Computed values

Within GGA-PBE, AlInS3(11-20) (R3c, no. 161) (6.4 Å thick film) is found to have an E_surf of 0.4 J/m^2.

Within GGA-PBEsol, BiSr4Sb(100) (I4mm, no. 107) (5.0 Å thick film) is found to have an E_surf of 0.4 J/m^2.

Within PET-OMat-S (machine-learned potential), NiCoGeSi3(11-20) (R3m, no. 160) (3.9 Å thick film) is found to have an E_surf of 1.3 J/m^2.

B1 HfN(110) (6.4 Å thick film) was studied in GGA-PBE, where its E_surf equals 2.7 J/m^2.

The (0001) surface of Mg3Au (P-3c1) (8.6 Å film) was studied in GGA-PBE, where its E_surf equals 0.8 J/m^2.

Within PET-MAD-S 1.6 (machine-learned potential), WC-type TaC(11-20) (6.0 Å thick film) is found to have an E_surf of 2.8 J/m^2. Experimentally, TaC (phase not stated) has a mean surface energy of 1.29 J/m² (1373 K).

BiGaNi2(100) (Pmn21, no. 31) (6.1 Å thick film) was studied in SevenNet-0 (machine-learned potential), where its E_surf equals 0.9 J/m^2.

Within PET-OMAD-S (machine-learned potential), ordered Ca0.5Sr0.5O2(100) (I422, no. 97) (9.7 Å thick film) is found to have an E_surf of 1.0 J/m^2.